First-principles data

Nb4Li3 (space group P6/mmm, No. 191) by PET-OMat-S (machine-learned potential) -> enthalpy of formation 0.38 eV atom⁻¹